1. α-quartz SiO2 (space group P3221), native O interstitial adjacent to a native O interstitial, charge 0, spin 1, about C1 symmetry, nucleus: Si with 4 O at 1.60 to 1.62 Å, 2.82 Å from the atom with the most spin: r²SCAN on HSE06 geometries site spin magnetisation (Voronoi-cell integration) 0.000 electrons
2. amorphous In-Ga-Zn oxide (In:Ga:Zn = 1:3:6), Zn atom (bonded to 4 O; 3.80 Å from the defect) at an O vacancy holding two H (charge +2; as one H on metal and a hydroxyl; the missing O was bonded to 1 In, 1 Ga and 2 Zn; nearest metals Ga at 1.9 Å, Zn at 2.0 Å, Zn at 2.2 Å, In at 3.1 Å and Ga at 3.5 Å): LAK on r²SCAN geometries (remark: such values missed their lab check; a learned potential made the glass; the sign means little, as η is near 1) ⁶⁷Zn NMR quadrupolar coupling parameter C_Q 13.7 MHz
3. isolated Sc⁰–Kr⁰ atom pair, head-on impact, CM-frame energies, lowest electronic state obtained: scalar-relativistic PBE0 (remark: not checked against measurements) apsis of the collision at 1 eV 2.389 Å, apsis of the collision at 3 eV 2.057 Å, apsis of the collision at 10 eV 1.718 Å, apsis of the collision at 30 eV 1.408 Å, apsis of the collision at 100 eV 1.077 Å, apsis of the collision at 300 eV 0.808 Å
4. amorphous Zn2SiO4, reaction Zn-O + H2O → Zn-OH + H-O of one molecule with one Zn-O bond, lowest found in a search over such bonds: r²SCAN+rVV10 (remark: this method missed its lab check on reaction energies; a learned potential made the glass; the search is unsure in glasses with a metal; includes a settling of the glass itself) overall reaction energy from the free gas molecule and guest-free glass to the product (negative if downhill) -1.61 eV
5. C (space group Fd-3m), substitutional S, q = +1, 1 unpaired spin, defect density 1e20 cm⁻³, without phonon-carrier scattering: r²SCAN + T-matrix and Boltzmann transport (remark: this method missed its lab check on dopants that give free carriers; leaves out scattering by the defect's spin or reorientation) lattice contribution to the thermal conductivity at 200 K 1140 W/(m K), lattice contribution to the thermal conductivity at 400 K 476 W/(m K), lattice contribution to the thermal conductivity at 600 K 397 W/(m K)
6. a-Si3N4 with an areal density of 4.3 per nm² for NH2 and 4.3 per nm² for NH, WF6 adsorbed on a full inhibitor layer of acetic acid (bound by AcOH + NH2* → C2H3O2* + NH3; 4.3 per nm²), surface cell area 1.16 nm², p = 10 Pa: transition-state theory on rev-vdW-DF2//r²SCAN+rVV10 (remark: not checked against measurements; one patch of a glass that a learned potential made; the slab has a lower form; with estimated vibrations) log10 θ_mol,eq (fractional, non-reactive) at 400 °C -9.7
7. a bilayer of MoSSe (S-Mo-Se from the bottom) on WSe2 in AbA AbA stacking, sites lettered from the bottom, anions in capitals, strained to a common lattice: DFT (LDA) (remark: not checked against measurements) energy relative to AbA BcB stacking 80.39 meV per unit cell, vdW gap d_vdW (atomic plane to atomic plane) 3.710 Å, dipole potential step (upper vacuum relative to lower vacuum) 627.6 mV
8. c-In2O3, substitutional Rh on the In site, charge state 0, at the In site with 6 O neighbors at 2.18 Å: DFT-r2SCAN (remark: such values missed their lab check) initial-state O 1s core-level binding-energy shift relative to the perfect crystal, averaged over 6 atoms 2.1 Å from the defect center 0.18 eV
9. Si2Cl6 adsorbed on Si-terminated ZrSi2(021) (axes c < a < b): rev-vdW-DF2 (remark: this method missed its lab check) ΔE_ads (negative for stable adsorption) -0.52 eV, formation energy relative to HCl(g), SiH4(g) and H2(g) -5.27 eV
10. hydrogen interstitial (H_i) in a-In-Ga-Zn-O with In:Ga:Zn = 4:1:1, 174-atom model no. 1: HISS (remark: a learned potential made the glass; the activation energy is too high, to judge by measurements) percolation threshold energy for long-range hopping above the most stable site, charge state +1 1.88 eV
11. Ir3Ta (space group Pm-3m), complex stacking fault on (111), with a shift of 1/6[11-2]: PBEsol on r²SCAN geometries (remark: the same calculation in r2SCAN missed its lab check) fault energy per unit area 834 mJ/m²
12. otherwise H-covered Si(110), band of the Ge-H stretch of GeH3 bonded to Ge (one mode per cell) at the reacting site before the step GeH3* → GeH* + H2(g) (at two bonded surface atoms (Ge-GeH3 and Ge-H)), 1.3 nm² cell: r²SCAN+rVV10 band position (harmonic approximation) 2167 1/cm, Morse estimate of the anharmonic vibrational wave number 2091 1/cm, harmonic frequency with H replaced by D 1544 1/cm
13. cluster of 6 Ni atoms on Ta(110), best structure from the search, no reaction with the substrate: r²SCAN+rVV10 (remark: this method missed its lab check) island binding energy per atom with respect to well-separated adatoms (> 0 if bound) 0.09 eV, detachment energy of one atom to an isolated adatom 0.14 eV, ΔE per atom relative to bulk metal -0.20 eV, binding energy per atom relative to free atoms (positive = bound) 5.05 eV, dissociation energy into adsorbed 4-atom and 2-atom clusters 0.16 eV, dissociation energy into adsorbed 3-atom and 3-atom clusters 0.14 eV
14. amorphous InZnO_x (In/Zn = 1/1), O atom (bonded to 4 In; 3.58 Å from the defect) at an O vacancy holding one H (charge -1; as H on metal; the missing O was bonded to 4 In; nearest metals In at 1.9 Å, In at 2.1 Å, In at 2.3 Å, In at 2.6 Å and Zn at 3.1 Å): HSE06 on r²SCAN geometries (remark: such values missed their lab check; a learned potential made the glass; it may ionize in a larger cell; metals trap two of the electrons, and in HSE06 such forms are almost never as stable as charge +1) C_Q (e²qQ/h) of ¹⁷O 3.45 MHz
15. F on O's site in amorphous InGaZnO4 (cooled at 270 K/ps), at an O site originally bonded to Ga at 1.83 Å, Zn at 2.02 Å, In at 2.14 Å, In at 2.21 Å: DFT-HSE06 (remark: a learned potential made the glass; not checked against measurements; one site in one model; includes a lasting rearrangement of the glass) E_CBM - E(-1/+1) -0.61 eV
16. stack of h-BN on monolayer WSe2, int. 1: r²SCAN+rVV10 (remark: the same calculation in HSE06 missed its lab check) valence band offset (VBM of monolayer WSe2 less that of h-BN) 1.12 eV, conduction band offset (CBM of h-BN less that of monolayer WSe2) 2.21 eV
17. amorphous In-Ga-Zn oxide (In:Ga:Zn = 10:1:1), O atom (bonded to 4 In at 2.15 to 2.20 Å), defect-free, quenched sample 4: r²SCAN with semicore states (remark: such values missed their lab check; a learned potential made the glass) C_Q (e²qQ/h) of ¹⁷O 1.48 MHz
18. aqueous-phase conversion of [Fe(H2O)6]³⁺ to [Fe(C5HF6O2)(H2O)4]²⁺ by uptake of C5HF6O2⁻ and loss of 2 H2O, ligand, in any protonation state: hexafluoroacetylacetonate: ωB97M-V/SMD//B3LYP-D4 with no outer waters (remark: this method missed its lab check; the method's mean absolute error on like measurements is 8.1 log units) log K for binding at 25 °C 12.2, standard reaction Gibbs energy at 25 °C -69.7 kJ/mol
19. clean GaN(0001)-2×2 with Ga adatoms, reaction C3H8(g) → CH(CH3)2* + H* (dissociative adsorption; CH(CH3)2 goes to the Ga rest atom and H to the Ga adatom) at an adatom and the nearest rest atom (bare Ga and bare Ga), 1.05 nm² cell: transition-state theory on RPBE//r²SCAN+rVV10 (remark: r2SCAN+rVV10 missed its lab check on barriers) log10 of the number of barrier crossings per second per free site from the gas at 1 Torr, 700 °C -9.2, log10 of the number of barrier crossings per second per free site from the gas at 1 Torr, 900 °C -7.2, log10 of the number of barrier crossings per second per free site from the gas at 1 Torr, 1100 °C -5.7
20. rhombohedral YOF, substitutional W on the Y site, chemical potentials referenced to the elemental phases: DFT-HSE06 (remark: a hybrid suits this metal reservoir poorly; not checked against measurements) defect formation enthalpy with the Fermi energy at midgap 6.87 eV, most stable charge state with the Fermi level at midgap 2 e, ΔEf(q = +3) with the Fermi energy at the VBM -2.57 eV, ΔEf(q = +2) with the Fermi energy at the VBM 0.24 eV, ΔEf(q = +1) with the Fermi energy at the VBM 3.74 eV, ΔEf(q = -1) with the Fermi energy at the VBM 13.88 eV
21. hydroxylated rutile SnO2(110), with 4.7 terminal OH and 4.7 bridging OH per nm², after adsorbing 1.6 HCl per nm², reaction HCl(g) → HCl(surface, split or whole), cell area 1.29 nm²: HSE06//r²SCAN+rVV10 (remark: not checked against measurements; sensitive to the slab's thickness) cumulative average reaction energy up to this coverage, starting from zero -1.00 eV, mean energy of reaction for raising the coverage from 0.8 per nm² to this value -1.09 eV
22. interstitial H in amorphous In-Ga-Zn oxide (In:Ga:Zn = 2:2:1), charge -1, with H bonded to In at 1.75 Å, and 2.50 Å from the nearest O: DFT-r2SCAN (remark: a learned potential made the glass; this method's wavenumbers just missed their lab check) highest harmonic wavenumber of H 1683 1/cm, Bader net charge on hydrogen -0.38 e
23. gaseous GaOF⁻, doublet, anion of: fluorooxogallium: ωB97X-D3(BJ) harmonic normal-mode frequency no. 1 of 3 counted from the lowest 189 1/cm, harmonic normal-mode frequency no. 2 of 3 counted from the lowest 505 1/cm, harmonic normal-mode frequency no. 3 of 3 counted from the lowest 755 1/cm
24. clean Si(001)-2×1, strained by +1.5% in its plane, neutral C atom on Si's site, 2.44 nm² cell: r²SCAN+rVV10 (remark: its k-points omit Γ, so the gap may be too wide) calculated gap of the thin slab with its surface states (with C in the sixth atomic layer) 0.40 eV, calculated gap of the thin slab with its surface states (with C in the ninth atomic layer) 0.41 eV